Calculated properties

Task: estimate the HSE06+D3(BJ) result for MoNbS2Se2 in P-6m2.
Answer: density of states within about 0.2 eV of the Fermi level 0.385 states/eV per atom